Calculated properties

[r2SCAN] LaB2N3 [Cm]: mean atomic volume = 11 Å3/atom
[HSE06] SrCa(CO3)2 [R-3]: calculated E_gap = 6.9 eV